Simulation summary

Task: estimate the a dielectric-dependent hybrid + SOC result for β-Al1.5In0.25Ga0.25O3/β-AlGaO3 on β-Ga2O3(010) (remark: this method failed a lab check: barrier for holes).
Answer: valence band lineup (first layer measured from the second layer) -0.197 eV

Task: estimate the HSE06 + SOC result for the In0.3125Ga0.6875As0.75P0.25/Ge heterojunction on a (110) GaAs substrate.
Answer: valence band lineup (first layer measured from the second layer) -0.534 eV, calculated band gap of the first layer 1.194 eV and calculated band gap of the second layer 0.711 eV